Simulation summary

Calculations on RbK2Ni2F7 (space group I4/mmm) with PBE+U yield a calculated gap between filled and empty bands at the mesh's k-points, which can be wider than the band gap (0 if under 0.1 eV) of 5.68 eV.
With PBE, we obtain for orthorhombic Mn₂Ir₅CuSi₂ (space group Pbam, #55) a calculated gap between filled and empty bands at the mesh's k-points, which can be wider than the band gap (0 if under 0.1 eV) of 0.00 eV.
Calculations on tetragonal LiAgNiF₄ (space group P4₁22, #91) with r2SCAN yield a calculated gap between filled and empty bands at the mesh's k-points, which can be wider than the band gap (0 if under 0.1 eV) of 2.35 eV.
With r2SCAN, we obtain for sarcopside-type Ni₃P₂O₈ (space group P2₁/c, #14) a calculated gap between filled and empty bands at the mesh's k-points, which can be wider than the band gap (0 if under 0.1 eV) of 2.57 eV.
Calculations on tetragonal SrNbNi₄O₈ (space group P4/m, #83) with PBE+U yield a calculated gap between filled and empty bands at the mesh's k-points, which can be wider than the band gap (0 if under 0.1 eV) of 0.00 eV.
With PBE, we obtain for cubic Sr₃Fe₄Al₄ (space group I-43m, #217) a calculated gap between filled and empty bands at the mesh's k-points, which can be wider than the band gap (0 if under 0.1 eV) of 0.00 eV.
With PBE+U, we obtain for orthorhombic V₂GeO₅ (space group Cmc2₁, #36) a calculated gap between filled and empty bands at the mesh's k-points, which can be wider than the band gap (0 if under 0.1 eV) of 1.86 eV.
Calculations on orthorhombic Zr₅TiCr₄Ga₆ (space group Amm2, #38) with PBE yield a calculated gap between filled and empty bands at the mesh's k-points, which can be wider than the band gap (0 if under 0.1 eV) of 0.00 eV.
Calculations on orthorhombic NaNiZrO₄ (space group Imma, #74) with PBE+U yield a calculated gap between filled and empty bands at the mesh's k-points, which can be wider than the band gap (0 if under 0.1 eV) of 0.26 eV.
Calculations on monoclinic Cs₄K₂Ni₂O₅ (space group C2/m, #12) with PBE+U yield a calculated gap between filled and empty bands at the mesh's k-points, which can be wider than the band gap (0 if under 0.1 eV) of 2.13 eV.
Calculations on orthorhombic Na₂Re₂NiO₇ (space group Cmcm, #63) with r2SCAN yield a calculated gap between filled and empty bands at the mesh's k-points, which can be wider than the band gap (0 if under 0.1 eV) of 0.00 eV.
With PBE, we obtain for orthorhombic Mn₃Co₂Si₃ (space group Cmcm, #63) a calculated gap between filled and empty bands at the mesh's k-points, which can be wider than the band gap (0 if under 0.1 eV) of 0.00 eV.
Calculations on LaCdCr3O7 (space group Cmm2) with r2SCAN yield a calculated gap between filled and empty bands at the mesh's k-points, which can be wider than the band gap (0 if under 0.1 eV) of 0.40 eV.
Calculations on cubic cobalt aluminate (CoAl₂O₄) (space group Fd-3m, #227) with r2SCAN yield a calculated gap between filled and empty bands at the mesh's k-points, which can be wider than the band gap (0 if under 0.1 eV) of 2.31 eV.
Calculations on rhombohedral Ca₃ScCrO₆ (space group R-3c, #167) with PBE+U yield a calculated gap between filled and empty bands at the mesh's k-points, which can be wider than the band gap (0 if under 0.1 eV) of 3.48 eV.
Calculations on cubic Sc₆Cr₈Rh₇Ga₈ (space group Fm-3m, #225) with PBE yield a calculated gap between filled and empty bands at the mesh's k-points, which can be wider than the band gap (0 if under 0.1 eV) of 0.00 eV.
With PBE, we obtain for tetragonal Ba₃Mn₄Ge₁₆ (space group I4/mmm, #139) a calculated gap between filled and empty bands at the mesh's k-points, which can be wider than the band gap (0 if under 0.1 eV) of 0.00 eV.
With PBE, we obtain for orthorhombic Dy₂Fe₃Ga₂Ge₃ (space group Ibam, #72) (remark: 4f levels left out) a calculated gap between filled and empty bands at the mesh's k-points, which can be wider than the band gap (0 if under 0.1 eV) of 0.00 eV.
With PBE+U, we obtain for Ho2GdFe2Ge7 (space group Amm2) (remark: 4f levels left out) a calculated gap between filled and empty bands at the mesh's k-points, which can be wider than the band gap (0 if under 0.1 eV) of 0.00 eV.
Calculations on rhombohedral Rb₂AgMn₃F₁₂ (space group R-3m, #166) with r2SCAN yield a calculated gap between filled and empty bands at the mesh's k-points, which can be wider than the band gap (0 if under 0.1 eV) of 0.14 eV.
Calculations on monoclinic Na₂Mn₃O₄ (space group C2/c, #15) with PBE+U yield a calculated gap between filled and empty bands at the mesh's k-points, which can be wider than the band gap (0 if under 0.1 eV) of 0.62 eV.
With PBE, we obtain for orthorhombic SmMn₄Ge₂ (space group Pnnm, #58) (remark: 4f levels left out) a calculated gap between filled and empty bands at the mesh's k-points, which can be wider than the band gap (0 if under 0.1 eV) of 0.00 eV.
With PBE+U, we obtain for triclinic RbFe₂P₆O₁₈ (space group P-1, #2) a calculated gap between filled and empty bands at the mesh's k-points, which can be wider than the band gap (0 if under 0.1 eV) of 1.32 eV.
With r2SCAN, we obtain for orthorhombic CsCoTiF₇ (space group Cmcm, #63) a calculated gap between filled and empty bands at the mesh's k-points, which can be wider than the band gap (0 if under 0.1 eV) of 1.45 eV.
With r2SCAN, we obtain for orthorhombic KYMnO₄ (space group Pbcm, #57) a calculated gap between filled and empty bands at the mesh's k-points, which can be wider than the band gap (0 if under 0.1 eV) of 0.15 eV.
With r2SCAN, we obtain for MnWO3F2 (space group Cmcm) a calculated gap between filled and empty bands at the mesh's k-points, which can be wider than the band gap (0 if under 0.1 eV) of 2.07 eV.
Calculations on monoclinic CoRhF₅ (space group C2/c, #15) with r2SCAN yield a calculated gap between filled and empty bands at the mesh's k-points, which can be wider than the band gap (0 if under 0.1 eV) of 0.98 eV.
With r2SCAN, we obtain for orthorhombic Mn₄NiO₅ (space group Amm2, #38) a calculated gap between filled and empty bands at the mesh's k-points, which can be wider than the band gap (0 if under 0.1 eV) of 0.00 eV.
With r2SCAN, we obtain for ZnMnNiO4 (space group P4322) a calculated gap between filled and empty bands at the mesh's k-points, which can be wider than the band gap (0 if under 0.1 eV) of 1.02 eV.
Calculations on rhombohedral Y₃CrCu₅ (space group R-3, #148) with PBE yield a calculated gap between filled and empty bands at the mesh's k-points, which can be wider than the band gap (0 if under 0.1 eV) of 0.00 eV.
With r2SCAN, we obtain for rhombohedral Li₂CuMn₃O₈ (space group R-3m, #166) a calculated gap between filled and empty bands at the mesh's k-points, which can be wider than the band gap (0 if under 0.1 eV) of 0.00 eV.
Calculations on MgFeGaO4 (space group Ccc2) with PBE+U yield a calculated gap between filled and empty bands at the mesh's k-points, which can be wider than the band gap (0 if under 0.1 eV) of 2.28 eV.